Calculated properties

| crystal | symmetry | functional | remark | result |
|---|---|---|---|---|
| CuAu-I Ga0.5Al0.5As | - | GGA-PBE | - | energy relative to the C222 ordering -0.075 meV/atom |
| GdOBr | P4/nmm | GGA-PBEsol | - | stiffness matrix element C44 16.41 GPa; highest spin magnetic moment among all atomic sites 6.777 μB |
| Pb3ZrTi2O9 | P4mm | GGA-PBE | doubtful: it relaxed to a cell whose proportions differ from the given one's by over 8% | calculated direct band gap 2.736 eV |
| Pr2NiGa12 | P4/nbm | GGA-PBE | - | formation enthalpy -0.4 eV atom⁻¹ |